Computed values

trigonal ordered Ta0.5Nb0.5S2 in P-3m1; r2SCAN, for the best-conducting or the mean polarisation (remark: above a zero of ε1 at 2.61 eV that is too damped to count); energy of the lowest plasmon for the best-conducting or the mean polarisation: 21.21 eV
tetragonal MgPt2ZnSn2 in P-4m2, wavelength: 633, thickness: 10; PBEsol, for the best-conducting or the mean polarisation; energy of the lowest plasmon for the best-conducting or the mean polarisation: 14.42 eV
orthorhombic K2TlTe6 in Imm2; r2SCAN+rVV10, for the best-conducting or the mean polarisation (remark: above a zero of ε1 at 0.91 eV that is too damped to count); energy of the lowest plasmon for the best-conducting or the mean polarisation: 12.19 eV
YThSbTe in R3m; r2SCAN, for the best-conducting or the mean polarisation; energy of the lowest plasmon for the best-conducting or the mean polarisation: 15.68 eV